Task: estimate the r2SCAN result for cubic Ni2BeSi (Fm-3m).
Answer: phonon-limited resistivity at 300 K along the most conductive direction (r2SCAN) 7.90 μΩ cm, maximum-to-minimum directional resistivity ratio from the r²SCAN functional 1, phonon-limited resistivity at 77 K from the Ziman formula (r2SCAN) 1.02 μΩ cm, phonon-limited temperature coefficient of resistivity α (300 K) 0.39 % per K, electron transport lifetime τtr at 300 K (Drude model, r2SCAN) 10.6 fs and r2SCAN plasma frequency 7.64 eV

Task: estimate the r2SCAN result for WBeB (P-6m2).
Answer: phonon-limited resistivity at 300 K along the most conductive direction (r2SCAN) 6.45 μΩ cm, maximum-to-minimum directional resistivity ratio from the r²SCAN functional 1.47, phonon-limited resistivity at 77 K from the Ziman formula (r2SCAN) 1.02 μΩ cm, r2SCAN phonon-limited TCR at 300 K 0.415 % per K, electron transport lifetime τtr at 300 K (Drude model, r2SCAN) 13.4 fs and r2SCAN plasma frequency 6.68 eV

Task: estimate the r2SCAN result for NaCd2 (P6/mmm).
Answer: phonon-limited resistivity at 300 K along the most conductive direction (r2SCAN) 11.00 μΩ cm, maximum-to-minimum directional resistivity ratio from the r²SCAN functional 1.09, phonon-limited resistivity at 77 K from the Ziman formula (r2SCAN) 2.69 μΩ cm, r2SCAN phonon-limited TCR at 300 K 0.34 % per K, electron transport lifetime τtr at 300 K (Drude model, r2SCAN) 8.5 fs and r2SCAN plasma frequency 7.02 eV

Task: estimate the r2SCAN result for Hf3AlC2 MAX phase.
Answer: phonon-limited resistivity at 300 K along the most conductive direction (r2SCAN) 15.01 μΩ cm

Task: estimate the r2SCAN result for cubic Ru3OsSi4 (Im-3m).
Answer: phonon-limited resistivity at 300 K along the most conductive direction (r2SCAN) 3.97 μΩ cm, maximum-to-minimum directional resistivity ratio from the r²SCAN functional 1, phonon-limited electrical resistivity at 77 K from the Ziman formula 0.57 μΩ cm, r2SCAN phonon-limited TCR at 300 K 0.38 % per K, electron transport lifetime τtr at 300 K (Drude model, r2SCAN) 31.7 fs and r2SCAN plasma frequency 6.23 eV

Task: estimate the r2SCAN result for cubic MgIr2Al (Fm-3m).
Answer: phonon-limited resistivity at 300 K along the most conductive direction (r2SCAN) 2.11 μΩ cm, maximum-to-minimum directional resistivity ratio from the r²SCAN functional 1, phonon-limited resistivity at 77 K from the Ziman formula (r2SCAN) 0.33 μΩ cm, r2SCAN phonon-limited TCR at 300 K 0.37 % per K, electron transport lifetime τtr at 300 K (Drude model, r2SCAN) 43.0 fs and r2SCAN plasma frequency 7.34 eV

Q: What does r2SCAN give for cubic CaYCdIn (F-43m)?
A: The phonon-limited resistivity at 300 K along the most conductive direction (r2SCAN) is 20.24 μΩ cm, the maximum-to-minimum directional resistivity ratio from the r²SCAN functional is 1, the phonon-limited resistivity at 77 K from the Ziman formula (r2SCAN) is 4.09 μΩ cm, the r2SCAN phonon-limited TCR at 300 K is 0.346 % per K, the electron transport lifetime τtr at 300 K (Drude model, r2SCAN) is 15.3 fs and the r2SCAN plasma frequency is 3.98 eV.

Q: What does r2SCAN give for CsCl-type RhGa?
A: The phonon-limited resistivity at 300 K along the most conductive direction (r2SCAN) is 12.80 μΩ cm, the maximum-to-minimum directional resistivity ratio from the r²SCAN functional is 1, the phonon-limited resistivity at 77 K from the Ziman formula (r2SCAN) is 2.35 μΩ cm, the r2SCAN phonon-limited TCR at 300 K is 0.35 % per K, the electron mean free time in the Drude model at 300 K is 13.7 fs and the r2SCAN plasma frequency is 5.28 eV.

Task: estimate the r2SCAN result for tetragonal Mg2ZnIn (P4/mmm).
Answer: phonon-limited resistivity at 300 K along the most conductive direction (r2SCAN) 6.42 μΩ cm, maximum-to-minimum directional resistivity ratio from the r²SCAN functional 1.05, phonon-limited resistivity at 77 K from the Ziman formula (r2SCAN) 1.33 μΩ cm, r2SCAN phonon-limited TCR at 300 K 0.348 % per K, electron transport lifetime τtr at 300 K (Drude model, r2SCAN) 9.0 fs and r2SCAN plasma frequency 9.09 eV

Task: estimate the r2SCAN result for tetragonal LaRuGe (P4/nmm).
Answer: phonon-limited resistivity at 300 K along the most conductive direction (r2SCAN) 55.57 μΩ cm, maximum-to-minimum directional resistivity ratio from the r²SCAN functional 1.43, phonon-limited resistivity at 77 K from the Ziman formula (r2SCAN) 13.24 μΩ cm, r2SCAN phonon-limited TCR at 300 K 0.35 % per K, electron transport lifetime τtr at 300 K (Drude model, r2SCAN) 6.7 fs and r2SCAN plasma frequency 3.24 eV

Q: What does r2SCAN give for hexagonal Mg3BeAl3Si2 (P-62m)?
A: The phonon-limited resistivity at 300 K along the most conductive direction (r2SCAN) is 17.16 μΩ cm, the maximum-to-minimum directional resistivity ratio from the r²SCAN functional is 1.04, the phonon-limited resistivity at 77 K from the Ziman formula (r2SCAN) is 1.63 μΩ cm, the phonon-limited temperature coefficient of resistivity α (300 K) is 0.41 % per K, the electron transport lifetime τtr at 300 K (Drude model, r2SCAN) is 15.3 fs and the r2SCAN plasma frequency is 4.26 eV.

Q: What does r2SCAN give for tetragonal Sc2GeS (I4_1/amd)?
A: The phonon-limited resistivity at 300 K along the most conductive direction (r2SCAN) is 23.47 μΩ cm, the maximum-to-minimum directional resistivity ratio from the r²SCAN functional is 1.13, the phonon-limited resistivity at 77 K from the Ziman formula (r2SCAN) is 2.30 μΩ cm, the r2SCAN phonon-limited TCR at 300 K is 0.397 % per K, the electron transport lifetime τtr at 300 K (Drude model, r2SCAN) is 32.3 fs and the r2SCAN plasma frequency is 2.44 eV.

Task: estimate the r2SCAN result for tetragonal YCu2Si2 (I4/mmm).
Answer: phonon-limited resistivity at 300 K along the most conductive direction (r2SCAN) 9.28 μΩ cm, maximum-to-minimum directional resistivity ratio from the r²SCAN functional 1.07, phonon-limited resistivity at 77 K from the Ziman formula (r2SCAN) 1.22 μΩ cm, r2SCAN phonon-limited TCR at 300 K 0.39 % per K, electron mean free time in the Drude model at 300 K 19.4 fs and r2SCAN plasma frequency 5.10 eV

Task: estimate the r2SCAN result for LaZn2Ga2 (I4/mmm).
Answer: phonon-limited resistivity at 300 K along the most conductive direction (r2SCAN) 13.12 μΩ cm, maximum-to-minimum directional resistivity ratio from the r²SCAN functional 1.17, phonon-limited electrical resistivity at 77 K from the Ziman formula 2.52 μΩ cm, r2SCAN phonon-limited TCR at 300 K 0.353 % per K, electron transport lifetime τtr at 300 K (Drude model, r2SCAN) 13.3 fs and r2SCAN plasma frequency 5.16 eV

Task: estimate the r2SCAN result for TiNb2 (P-3m1).
Answer: phonon-limited resistivity at 300 K along the most conductive direction (r2SCAN) 40.75 μΩ cm, maximum-to-minimum directional resistivity ratio from the r²SCAN functional 1.62, phonon-limited resistivity at 77 K from the Ziman formula (r2SCAN) 9.19 μΩ cm, r2SCAN phonon-limited TCR at 300 K 0.357 % per K, electron transport lifetime τtr at 300 K (Drude model, r2SCAN) 3.2 fs and r2SCAN plasma frequency 5.27 eV

Task: estimate the r2SCAN result for NaAu (P63/mmc).
Answer: phonon-limited resistivity at 300 K along the most conductive direction (r2SCAN) 8.28 μΩ cm, maximum-to-minimum directional resistivity ratio from the r²SCAN functional 2.27, phonon-limited resistivity at 77 K from the Ziman formula (r2SCAN) 2.29 μΩ cm, r2SCAN phonon-limited TCR at 300 K 0.341 % per K, electron transport lifetime τtr at 300 K (Drude model, r2SCAN) 14.2 fs and r2SCAN plasma frequency 5.82 eV

Q: What does r2SCAN give for L12 ZrPt3 (Pm-3m)?
A: The phonon-limited resistivity at 300 K along the most conductive direction (r2SCAN) is 11.15 μΩ cm, the maximum-to-minimum directional resistivity ratio from the r²SCAN functional is 1, the phonon-limited resistivity at 77 K from the Ziman formula (r2SCAN) is 1.88 μΩ cm, the r2SCAN phonon-limited TCR at 300 K is 0.36 % per K, the electron transport lifetime τtr at 300 K (Drude model, r2SCAN) is 80.2 fs and the r2SCAN plasma frequency is 2.34 eV.

Q: What does r2SCAN give for cubic Sc3BSb (Pm-3m)?
A: The phonon-limited resistivity at 300 K along the most conductive direction (r2SCAN) is 37.06 μΩ cm, the maximum-to-minimum directional resistivity ratio from the r²SCAN functional is 1, the phonon-limited resistivity at 77 K from the Ziman formula (r2SCAN) is 4.79 μΩ cm, the r2SCAN phonon-limited TCR at 300 K is 0.38 % per K, the electron mean free time in the Drude model at 300 K is 14.6 fs and the r2SCAN plasma frequency is 3.01 eV.

Task: estimate the r2SCAN result for rhombohedral Ni3InSnS2 (R-3m).
Answer: phonon-limited resistivity at 300 K along the most conductive direction (r2SCAN) 18.47 μΩ cm, maximum-to-minimum directional resistivity ratio from the r²SCAN functional 3.12, phonon-limited resistivity at 77 K from the Ziman formula (r2SCAN) 3.84 μΩ cm, r2SCAN phonon-limited TCR at 300 K 0.37 % per K, electron mean free time in the Drude model at 300 K 14.0 fs and r2SCAN plasma frequency 3.82 eV

Q: What does r2SCAN give for InNbS2 (P-6m2)?
A: The phonon-limited resistivity at 300 K along the most conductive direction (r2SCAN) is 66.87 μΩ cm, the maximum-to-minimum directional resistivity ratio from the r²SCAN functional is 1.09, the phonon-limited resistivity at 77 K from the Ziman formula (r2SCAN) is 13.96 μΩ cm, the r2SCAN phonon-limited TCR at 300 K is 0.36 % per K, the electron transport lifetime τtr at 300 K (Drude model, r2SCAN) is 7.0 fs and the r2SCAN plasma frequency is 3.14 eV.

Task: estimate the r2SCAN result for Zr2TlC MAX phase.
Answer: phonon-limited resistivity at 300 K along the most conductive direction (r2SCAN) 10.90 μΩ cm

Task: estimate the r2SCAN result for Pd5Hg3 (Cmmm).
Answer: phonon-limited resistivity at 300 K along the most conductive direction (r2SCAN) 4.05 μΩ cm, maximum-to-minimum directional resistivity ratio from the r²SCAN functional 1.3, phonon-limited electrical resistivity at 77 K from the Ziman formula 0.93 μΩ cm, r2SCAN phonon-limited TCR at 300 K 0.346 % per K, electron transport lifetime τtr at 300 K (Drude model, r2SCAN) 36.2 fs and r2SCAN plasma frequency 5.40 eV

Q: What does r2SCAN give for hexagonal NbP (P-6m2)?
A: The phonon-limited resistivity at 300 K along the most conductive direction (r2SCAN) is 14.54 μΩ cm, the maximum-to-minimum directional resistivity ratio from the r²SCAN functional is 2.2, the phonon-limited resistivity at 77 K from the Ziman formula (r2SCAN) is 1.82 μΩ cm, the phonon-limited temperature coefficient of resistivity α (300 K) is 0.42 % per K, the electron transport lifetime τtr at 300 K (Drude model, r2SCAN) is 44.5 fs and the r2SCAN plasma frequency is 2.19 eV.

Q: What does r2SCAN give for hexagonal Th3Al2Si3H (P-62m)?
A: The phonon-limited resistivity at 300 K along the most conductive direction (r2SCAN) is 35.28 μΩ cm, the maximum-to-minimum directional resistivity ratio from the r²SCAN functional is 1.33, the phonon-limited resistivity at 77 K from the Ziman formula (r2SCAN) is 6.31 μΩ cm, the phonon-limited temperature coefficient of resistivity α (300 K) is 0.38 % per K, the electron transport lifetime τtr at 300 K (Drude model, r2SCAN) is 11.4 fs and the r2SCAN plasma frequency is 3.18 eV.

Q: What does r2SCAN give for half-Heusler MgNiSb?
A: The phonon-limited resistivity at 300 K along the most conductive direction (r2SCAN) is 8.64 μΩ cm, the maximum-to-minimum directional resistivity ratio from the r²SCAN functional is 1, the phonon-limited resistivity at 77 K from the Ziman formula (r2SCAN) is 1.24 μΩ cm, the r2SCAN phonon-limited TCR at 300 K is 0.37 % per K, the electron transport lifetime τtr at 300 K (Drude model, r2SCAN) is 16.3 fs and the r2SCAN plasma frequency is 5.89 eV.

Q: What does r2SCAN give for tetragonal Mg2Rh (I4/mmm)?
A: The phonon-limited resistivity at 300 K along the most conductive direction (r2SCAN) is 4.96 μΩ cm, the maximum-to-minimum directional resistivity ratio from the r²SCAN functional is 1.4, the phonon-limited electrical resistivity at 77 K from the Ziman formula is 0.94 μΩ cm, the r2SCAN phonon-limited TCR at 300 K is 0.37 % per K, the electron transport lifetime τtr at 300 K (Drude model, r2SCAN) is 25.8 fs and the r2SCAN plasma frequency is 5.56 eV.

Q: What does r2SCAN give for NbReSi (P-62m)?
A: The phonon-limited resistivity at 300 K along the most conductive direction (r2SCAN) is 64.25 μΩ cm.

Q: What does r2SCAN give for tetragonal MgPdCuBe (P4/nmm)?
A: The phonon-limited resistivity at 300 K along the most conductive direction (r2SCAN) is 6.98 μΩ cm, the maximum-to-minimum directional resistivity ratio from the r²SCAN functional is 1.05, the phonon-limited resistivity at 77 K from the Ziman formula (r2SCAN) is 1.14 μΩ cm, the r2SCAN phonon-limited TCR at 300 K is 0.377 % per K, the electron transport lifetime τtr at 300 K (Drude model, r2SCAN) is 10.9 fs and the r2SCAN plasma frequency is 7.97 eV.

Task: estimate the r2SCAN result for tetragonal Y3V2N6 (I4/mmm).
Answer: phonon-limited resistivity at 300 K along the most conductive direction (r2SCAN) 40.55 μΩ cm, maximum-to-minimum directional resistivity ratio from the r²SCAN functional 11.23, phonon-limited resistivity at 77 K from the Ziman formula (r2SCAN) 5.62 μΩ cm, r2SCAN phonon-limited TCR at 300 K 0.438 % per K, electron transport lifetime τtr at 300 K (Drude model, r2SCAN) 10.3 fs and r2SCAN plasma frequency 2.85 eV

Q: What does r2SCAN give for LiPdH (P4/mmm)?
A: The phonon-limited resistivity at 300 K along the most conductive direction (r2SCAN) is 2.76 μΩ cm, the maximum-to-minimum directional resistivity ratio from the r²SCAN functional is 1.71, the phonon-limited resistivity at 77 K from the Ziman formula (r2SCAN) is 0.37 μΩ cm, the r2SCAN phonon-limited TCR at 300 K is 0.537 % per K, the electron transport lifetime τtr at 300 K (Drude model, r2SCAN) is 28.1 fs and the r2SCAN plasma frequency is 6.76 eV.

Q: What does r2SCAN give for tetragonal NaGa4 (I4/mmm)?
A: The phonon-limited resistivity at 300 K along the most conductive direction (r2SCAN) is 10.38 μΩ cm, the maximum-to-minimum directional resistivity ratio from the r²SCAN functional is 4.77, the phonon-limited resistivity at 77 K from the Ziman formula (r2SCAN) is 2.68 μΩ cm, the r2SCAN phonon-limited TCR at 300 K is 0.35 % per K, the electron transport lifetime τtr at 300 K (Drude model, r2SCAN) is 11.0 fs and the r2SCAN plasma frequency is 5.61 eV.

Q: What does r2SCAN give for cubic Pd2CuZn (Fm-3m)?
A: The phonon-limited resistivity at 300 K along the most conductive direction (r2SCAN) is 2.70 μΩ cm, the maximum-to-minimum directional resistivity ratio from the r²SCAN functional is 1, the phonon-limited resistivity at 77 K from the Ziman formula (r2SCAN) is 0.47 μΩ cm, the r2SCAN phonon-limited TCR at 300 K is 0.355 % per K, the electron transport lifetime τtr at 300 K (Drude model, r2SCAN) is 52.6 fs and the r2SCAN plasma frequency is 5.86 eV.